Crystal	Space group	System	Method	Remark	Result	observed
ordered Ge<sub>0.75</sub>Si<sub>0.25</sub>O<sub>2</sub>	Immm, orthorhombic	neutral missing O atom (site 1 of 3), 36-site supercell, all Δμ = 0 relative to the elemental phases	GGA-PBE	-	formation energy 4.34 eV	-
Cd<sub>2</sub>AsCl(11-20) surface	P3m1, trigonal	8.8 Å thin film	GGA-PBEsol	-	electron affinity 4.50 eV	-
CrMn<sub>2</sub>O<sub>6</sub> (chromium manganese oxide)	-	atomically thin sheet	GGA-PBE	-	largest spin moment on one atom 2.803 μB	-
InSc2BN4	Cm	(010) surface, 6.9 Å film	GGA-PBEsol	doubtful: the cells may differ in a second way, such as a distortion that only some of them made, so their differences needn't come from the stated change	electron affinity 2.57 eV	-
NaCuAs (sodium copper arsenide)	P6<sub>3</sub>/mmc, hexagonal	-	r²SCAN	doubtful	density of states within about 0.4 eV of the Fermi level 0.527 states/eV per atom	-
GaAlAsSb	R3m	(11-20) surface, 4.2 Å film	GGA-PBE	-	surface energy 0.42 J/m2	-
ordered MoSe<sub>0.5</sub>Te<sub>1.5</sub>	P2<sub>1</sub>/m, monoclinic	atomically thin sheet, 2-layer slab	HSEsol	-	electron affinity 3.67 eV	-
ordered Zr<sub>0.5</sub>Ti<sub>0.5</sub>O<sub>2</sub>	P2<sub>1</sub>, monoclinic	-	MACE-MPA-0 (machine-learned potential)	-	volume 11.1 Å³/atom	-
CoAg intermetallic	P6<sub>3</sub>/mmc, hexagonal	-	LDA	-	density of states within about 0.2 eV of the Fermi level 1.183 states/eV per atom; mean Fermi velocity 3.047 10⁵ m/s; spin polarisation near the Fermi level -74.87 %; largest spin moment on one atom 1.721 μB	-
ScCdInO<sub>4</sub> (scandium cadmium indium oxide)	R3m, rhombohedral	(11-20) face, 3.5 Å thin film	LDA	doubtful: it includes the strain energy of another functional's geometry	surface energy 1.03 J/m2	-
Mg2SiGeO6	Cm	-	HSE06@PBE	-	calculated band gap 5.34 eV	-
YSc<sub>2</sub>AlN<sub>4</sub> (yttrium scandium aluminum nitride)	Cm, monoclinic	-	HSE	-	calculated band gap 1.39 eV	-
TiCu<sub>2</sub> intermetallic	Cmcm, orthorhombic	(0 0 1) face, 6.5 Å thin film	GGA-PBEsol	-	density of states within about 0.2 eV of the Fermi level 0.911 states/eV per atom	-
ordered In<sub>0.5</sub>Ga<sub>0.5</sub>P	P3m1, trigonal	-	r²SCAN+D3(BJ)	-	calculated smallest direct gap 1.095 eV	In0.5Ga0.5P (alloy, F-43m): band gap 1.9 eV (298 K, direct, disordered, lattice-matched to GaAs, spectroscopic ellipsometry)
C49 titanium disilicide(0 0 1) surface	-	3.5 Å thin film	r²SCAN	-	density of states within about 0.2 eV of the Fermi level 0.622 states/eV per atom	-
MoVS<sub>3</sub>Te	Pm, monoclinic	atomically thin sheet, 2-layer slab	PBE+D3(BJ)	doubtful: the average over energy may be far from the value at the Fermi level itself, and can even change the other way	density of states within about 0.2 eV of the Fermi level 0.654 states/eV per atom	-